Calculated properties

Compound	Symmetry	Method	Remark	Energy relative to the composition-weighted average of Y2Sc2InN5 and Lu2Sc2InN5 in their C2 forms [meV/atom]
YLuSc2InN5	C2	OFR2	doubtful: it includes the strain energy of another functional's geometry	-0.889
YLu3Sc4In2N10	C2	HSE	-	-2.195